We ran harmonic transition-state theory on r2SCAN+rVV10//rev-vdW-DF2 on the bond-breaking step Al(N(CH3)2)F2_ads → Al(N(CH3)2)F_ads + F_ads on the Al/Ir-terminated IrAl(110) slab (remark: the same calculation in rev-vdW-DF2 missed its lab check on barriers) and found that its log10 of the forward rate constant in s⁻¹ (200 °C) is 2.5, its log10 of the forward rate constant in s⁻¹ (300 °C) is 4.4, its log10 of the forward rate constant in s⁻¹ (400 °C) is 5.7, its log10 of the backward rate constant in s⁻¹ (300 °C, per site at unit coverages) is 10.9 and its log10 of the reaction probability per collision from the gas (300 °C) is 0.0.

When the reaction Ru(EtCp)(dmpd)* → Ru(EtCp)* + dmpd* on Ru(10-15) precovered with 11.8 H per nm² (1.69 nm² cell, dmpd: 2,4-dimethylpentadienyl) is calculated with harmonic transition-state theory on rev-vdW-DF2 (remark: this method missed its lab check on clean surfaces' barriers; may be too fast, as any rise to the separated fragments isn't counted), the log10 of the forward rate constant in s⁻¹ (200 °C) is 8.7, the log10 of the forward rate constant in s⁻¹ (300 °C) is 9.5, the log10 of the forward rate constant in s⁻¹ (400 °C) is 10.0 and the log10 of the reaction probability per collision from the gas (300 °C, if the layer doesn't block it) is 0.0.

We ran scalar-relativistic ωB97M-V on an isolated system of one neutral germanium atom and one neutral iodine atom (lowest-lying state found, unrestricted orbitals) (remark: unlike r2SCAN's) and found that its net number of unpaired spins (0.7 Å apart) is 1.

We ran harmonic transition-state theory on RPBE//rev-vdW-DF2 on transfer of one H atom from adsorbed cyclo[CH2CH2CH2CH2CHCH] to the surface, giving cyclo[CH2CH2CH2CHCHCH]*, on the aluminum-terminated (100) facet of RuAl and found that its log10 of the forward rate constant in s⁻¹ (200 °C) is 5.2, its log10 of the forward rate constant in s⁻¹ (300 °C) is 6.6, its log10 of the forward rate constant in s⁻¹ (400 °C) is 7.6, its log10 of the backward rate constant in s⁻¹ (300 °C, per site at unit coverages) is 5.0 and its log10 of the reaction probability per collision from the gas (300 °C) is -11.5.

When the reaction Si-O + H2 → Si-H + H-O of one molecule with one Si-O bond in amorphous organosilica (SiCOH) with a quarter of its siloxane linkages replaced by Si-CH2-Si (represented by Si32C16O48H32) (for one representative 1.63 Å Si–O bond, attacked Si coordinated by 4 O, leaving O by 2 Si, Si–O–Si angle 144°) is calculated with r2SCAN on r2SCAN+rVV10 geometries (remark: the same calculation in r2SCAN+rVV10 missed its lab check on reaction energies; the glass is a bond-switching model), the reaction energy (from the free gas and the empty glass, negative if favourable) is 1.60 eV.

When the reaction HCl(g) → Cl(surface) + 1/2 H2(g) on GaAs(110) + 4.4 Cl/nm² (adsorbed on the bare surface) (1.35 nm^2 surface supercell) is calculated with RPBE//r2SCAN+rVV10 (remark: r2SCAN+rVV10 missed its lab check on metals; a rebuilt layer, which a real surface needn't reach), the mean reaction energy (from zero up to this coverage) is -0.57 eV.

When the point defect C_O in cubic In2O3 (charge state +4, off-site C (interstitial–vacancy-like), free-carrier scattering neglected, defect concentration 1×10²⁰ cm⁻³) is calculated with r2SCAN + T-matrix and Boltzmann transport (remark: this method missed its lab check on dopants that give free carriers; the change in the bonds probably reaches beyond the atoms calculated; rough, as an atom is too loosely held to be harmonic), the mean phonon-defect scattering rate from the mass change alone (0.5 THz) is 1.9e-05 ns⁻¹, the mean phonon-defect scattering rate from the mass change alone (1 THz) is 0.00028 ns⁻¹, the mean phonon-defect scattering rate from the mass change alone (1.5 THz) is 0.0014 ns⁻¹, the mean phonon-defect scattering rate from the mass change alone (2 THz) is 0.0041 ns⁻¹, the mean phonon-defect scattering rate from the mass change alone (3 THz) is 0.015 ns⁻¹ and the mean phonon-defect scattering rate from the mass change alone (4 THz) is 0.018 ns⁻¹.

When the point defect Mn_Hf in m-HfO2 (charge +2, spin 5/2, about C1 symmetry, nucleus: O with 1 Mn at 1.88 Å and 3 Hf at 2.18 to 2.31 Å, 1.88 Å from the atom with the most spin) is calculated with hybrid DFT (HSE06), the principal ¹⁷O hyperfine value (smallest in size) is -0.78 MHz, the principal ¹⁷O hyperfine value (middle in size) is -0.91 MHz, the principal ¹⁷O hyperfine value (largest in size) is 7.19 MHz and the core-polarization part of the isotropic ¹⁷O hyperfine coupling is -0.93 MHz.

We ran DFT (r2SCAN) on an O atom (bonded to 2 In and 1 Zn; 3.64 Å from the defect) at an O vacancy holding one H (charge +1; as H on metal; the missing O was bonded to 2 Ga and 1 Zn; nearest metals Ga at 1.8 Å, Ga at 2.0 Å, Zn at 2.7 Å, Zn at 2.9 Å and Zn at 3.2 Å) in InGaZnO4 (amorphous, quench rate = 3 K/ps) (remark: not checked against measurements; a learned potential made the glass; without the cell's charged background, about 0.2 eV higher per unit of positive charge; with the core hole its sign may differ) and found that its initial-state O 1s binding-energy shift (relative to its element's mean in the defect-free film) is -0.47 eV and its initial-state O 1s binding-energy shift (relative to the same atom without the defect) is 0.18 eV.

We ran RPBE//r2SCAN+rVV10 on the etch step *AuBr + *Br → AuBr2(g) (the Au is an adatom, and takes Br from the terrace) on Au(111) with 0.9×10¹⁴ Br/cm² on its terrace (1.16 nm^2 surface supercell) (remark: not checked against measurements; a higher saddle may lie on the way) and found that its activation barrier is 0.02 eV and its reverse barrier (from the adsorbed products) is 0.61 eV.

When Mo(NH2)F5(ad) → Mo(NH)F5(ad) + H(ad) on β-Mo2N(001) (Mo/N-terminated) is calculated with rev-vdW-DF2, the N-H distance in the transition state (breaking bond) is 1.40 Å, the magnitude of the transition state's imaginary frequency (rigid slab) is 1319 cm-1, the net Bader charge on the adsorbate in the transition state is -1.59 e and the zero-point correction to the forward barrier is -0.20 eV.

We ran ωB97M-V/SMD//B3LYP-D4 on the first transition state in the aqueous cleavage of the Si-O bond of Si(OSiH3)2F-OSiH3 (a cluster model of SiO2) by water (helped by F⁻) (3 further explicit waters, etchant at 1 mol/L, associative path; at this point: Si-O forms) and found that its Si-O Wiberg bond order (bond to the leaving group) is 0.74, its intrinsic atomic orbital charge on the central Si is 1.95 e, its intrinsic atomic orbital charge on the leaving O is -1.01 e and its Si-O Wiberg bond order (forming bond) is 0.20.

We ran scalar-relativistic CCSD(T) on a homonuclear pair of neutral potassium atoms in isolation (lowest state found, referenced to the free atoms) (remark: not checked against measurements) and found that its interaction energy (1.1 Å apart) is 70.95 eV, its interaction energy (1.2 Å apart) is 51.65 eV, its interaction energy (1.3 Å apart) is 37.70 eV, its interaction energy (1.4 Å apart) is 27.65 eV, its interaction energy (1.5 Å apart) is 20.20 eV and its interaction energy (1.6 Å apart) is 14.65 eV.

When AlClF(ads) on RhAl(110) with Al/Rh termination is calculated with rev-vdW-DF2 (remark: this method missed its lab check), the formation energy (against Al(s), HCl(g), HF(g) and H2(g)) is -4.14 eV.

We ran hybrid DFT (HSE06) on N on O's site next to interstitial F in α-quartz SiO2 (P3221) (in its lowest form at each charge) (remark: not checked against measurements) and found that its relaxation volume (charge -1, Fermi level at the valence band top) is 29.5 Å³ and its relaxation volume (charge -1, Fermi level at the conduction band bottom) is 12.7 Å³.

We ran HSE06 (relaxed in HSE06) on interstitial hydrogen in amorphous indium gallium zinc oxide (In:Ga:Zn = 1:3:6) (154-atom cell, configuration 8, Fermi energy at the conduction band edge, ½H2 reference) (remark: a learned potential made the glass; not checked against measurements) and found that its formation energy at the most stable site (charge +1) is -0.83 eV and its formation energy at the most stable site (charge -1, counting only the hydride at -1) is 0.43 eV.

We ran harmonic transition-state theory on r2SCAN+rVV10//rev-vdW-DF2 on CH3CH(CH2)CH3 transfer from Al(CH3CH(CH2)CH3)3Br* to the Al-terminated Al3Ta(110) surface to give Al(CH3CH(CH2)CH3)2Br* and CH3CH(CH2)CH3* (remark: the same calculation in rev-vdW-DF2 missed its lab check on barriers; only an estimate, as no saddle converged) and found that its log10 of the forward rate constant in s⁻¹ (200 °C) is 6.7, its log10 of the forward rate constant in s⁻¹ (300 °C) is 7.7, its log10 of the forward rate constant in s⁻¹ (400 °C) is 8.4 and its log10 of the backward rate constant in s⁻¹ (300 °C, per site at unit coverages) is 2.7.

We ran harmonic transition-state theory on RPBE//rev-vdW-DF2 on CH3CH(CH2)CH3 transfer from adsorbed Al(CH3CH(CH2)CH3)2I to the Al-terminated Al3Ti(110) surface to leave adsorbed Al(CH3CH(CH2)CH3)I (remark: no saddle, as the path falls straight to the products) and found that its log10 of the forward rate constant in s⁻¹ (200 °C) is 12.6, its log10 of the forward rate constant in s⁻¹ (300 °C) is 12.6, its log10 of the forward rate constant in s⁻¹ (400 °C) is 12.6, its log10 of the backward rate constant in s⁻¹ (300 °C, per site at unit coverages) is 7.2 and its log10 of the reaction probability per collision from the gas (300 °C) is -6.5.

When an isolated system of one neutral molybdenum atom and one neutral lanthanum atom (lowest state found, referenced to the free atoms) is calculated with scalar-relativistic LDA (remark: not checked against measurements), the interaction energy (1.4 Å apart) is 35.69 eV, the interaction energy (1.5 Å apart) is 19.69 eV, the interaction energy (1.6 Å apart) is 9.490 eV, the interaction energy (1.8 Å apart) is -0.742 eV, the interaction energy (2 Å apart) is -4.117 eV and the interaction energy (2.2 Å apart) is -4.813 eV.

We ran RPBE//rev-vdW-DF2 on an adlayer of acac on Sc/Si-terminated ScSi(010) (axes c < a < b) (1.6 nm² cell, acac: acetylacetonate) (remark: not checked against measurements; the program warned about an electronic state; may be far too high, as forms that rebuild the surface were set aside) and found that its mean formation energy per adsorbate (4.4 per nm², against CH4(g), H2O(g) and H2(g)) is 5.49 eV.

We ran transition-state theory on rev-vdW-DF2//r2SCAN+rVV10 on the etch step (*Si)2(*SiH)SiH + Br2(g) → (*Si)2SiHBr + *SiHBr (Br2 breaking the Si-Si dimer bond) on (2×1)-reconstructed Si(100) carrying one H on every dimer atom (1.18 nm^2 surface supercell) (remark: r2SCAN+rVV10 missed its lab check on barriers; a lower path may exist) and found that its log10 of the rate of crossing the barrier in s⁻¹ (from the gas at 1 Torr, per free site, 25 °C) is 1.9, its log10 of the rate of crossing the barrier in s⁻¹ (from the gas at 1 Torr, per free site, 250 °C) is 2.1, its log10 of the rate of crossing the barrier in s⁻¹ (from the gas at 1 Torr, per free site, 600 °C) is 2.3, its log10 of the rate constant of crossing the barrier in s⁻¹ (from the adsorbed state, 25 °C) is 6.5, its log10 of the rate constant of crossing the barrier in s⁻¹ (from the adsorbed state, 250 °C) is 9.1 and its log10 of the rate constant of crossing the barrier in s⁻¹ (from the adsorbed state, 600 °C) is 10.5.

When gaseous AlH(SiHCl2)(CH3) is calculated with ωB97X-D3(BJ), the dipole moment is 2.17 D.

We ran ωB97M-V/C-PCM//B3LYP-D4 on the aqueous cleavage of the Si-O bond of Si(OSiH3)2(CH3)-OSiH3 (a cluster model of a low-k organosilicate) by water (helped by H2SO4) (3 further explicit waters, etchant at 1 mol/L, its parts already together, an alternative to the lowest path found, associative path) (remark: this method missed its lab check) and found that its Gibbs energy barrier at 25 °C (largest rise from the reactants or any minimum reached first) is 94.2 kJ/mol.

We ran B2GP-PLYP-D3(BJ)//ωB97X-D3(BJ) on gaseous Si2H5 (name: disilanyl radical) (remark: not checked against measurements) and found that its vertical ionization energy is 8.26 eV, its vertical electron affinity is 1.07 eV, its adiabatic electron affinity is 1.68 eV and its anion vertical detachment energy is 2.34 eV.

When a (0001) slab in vacuum with 4 cation layers cleaved from bulk wurtzite ZnO (space group P6_3mc) (bare, faces named by its polarization as cut) is calculated with HSE06 on r2SCAN+rVV10 geometries (remark: not checked against measurements; the film left that phase as it relaxed, and what it became depends on the search; the k-mesh can miss a band edge), the ionisation energy (polarization's positive face) is 6.09 eV, the ionisation energy (polarization's negative face) is 6.10 eV, the electron affinity (polarization's positive face) is 3.08 eV, the electron affinity (polarization's negative face) is 3.08 eV and the computed band gap (counting any surface states) is 3.0 eV.

When the reaction CH3* → CH3(g) (desorption of a radical) at a surface C atom on otherwise H-covered diamond(001)-2×1 (a neighbouring C bears H, 1.01 nm² cell) is calculated with RPBE//r2SCAN+rVV10 (remark: not checked against measurements), the desorption energy is 3.31 eV.

When one added water molecule (whole or as two hydroxyls) in amorphous In-Zn oxide (In:Zn = 1:2) (at a site beside a void where it rests at charge 0 as two hydroxyls, with O bonded to Zn at 1.96 Å, Zn at 1.99 Å, In at 2.21 Å, and O bonded to Zn at 1.95 Å, Zn at 2.11 Å, Fermi level at the conduction band minimum, against water vapour) is calculated with hybrid DFT (HSE06) (remark: a learned potential made the glass; not checked against measurements, and a related check on crystals missed; without dispersion; one site in one model), the formation energy (charge 0) is -0.66 eV.

We ran DFT (LDA) on a bilayer of WSSe (S-W-Se from the bottom) on WSe2 in AbA AcA stacking (registry given bottom first, anions in caps, strained to a shared lattice constant a) (remark: not checked against measurements) and found that its energy relative to AbA BaB stacking is 70.73 meV per unit cell, its interlayer spacing between the facing atomic planes is 3.680 Å and its electrostatic potential step (vacuum above minus below) is 637.3 mV.

We ran r2SCAN+rVV10 on polar orthorhombic (Pca21) Hf0.5Zr0.5O2 with Lu on 6.25% of the cation sites and compensating vacancies on 1.56% of the O sites ((111) film at -2% biaxial strain, one quasi-random Hf15Zr15Lu2O63 cell, single domain, axis 1 the long one and 3 along the polarization as counted from fluorite) (remark: not checked against measurements) and found that its elastic constant C44 is 89 GPa, its elastic constant C55 is 91 GPa and its elastic constant C66 is 127 GPa.

We ran transition-state theory on r2SCAN+rVV10 on tetrakis(tert-butoxo)hafnium adsorbed on clean Pt(111) (simulation cell cross-section 1.67 nm²) (remark: its electronic state is in doubt) and found that its Arrhenius activation energy of molecular desorption (250 °C) is 2.82 eV, its log10 of the prefactor of molecular desorption in s⁻¹ (250 °C) is 22.3, its log10 of the rate constant of molecular desorption in s⁻¹ (150 °C) is -11.3, its log10 of the rate constant of molecular desorption in s⁻¹ (250 °C) is -4.8, its log10 of the rate constant of molecular desorption in s⁻¹ (350 °C) is -0.5 and its log10 of the rate constant of molecular desorption in s⁻¹ (450 °C) is 2.6.

We ran HSE06 on r2SCAN geometries on an In atom (neighbours O at 2.08, 2.15, 2.19, 2.23, 2.30 and 2.32 Å; nearest metal Ga at 3.17 Å; 4.19 Å from the defect) at an O vacancy (charge +1; the missing O was bonded to 1 In and 2 Zn; nearest metals Zn at 1.8 Å, In at 1.8 Å, Zn at 1.9 Å, Ga at 3.5 Å and Ga at 3.7 Å) in amorphous In-Ga-Zn oxide (In:Ga:Zn = 1:2:1) (remark: a learned potential made the glass; this form is never the stable one in HSE06) and found that its net s spin on the atom (in its PAW sphere) is 0.005 electrons, its net p spin on the atom (in its PAW sphere) is 0.003 electrons and its net d spin on the atom (in its PAW sphere) is 0.001 electrons.

When a single Mo atom adsorbed on Rh(111) is calculated with RPBE (remark: the same calculation in r2SCAN+rVV10 missed its lab check on barriers), the hopping diffusion barrier in the easiest direction is 0.419 eV.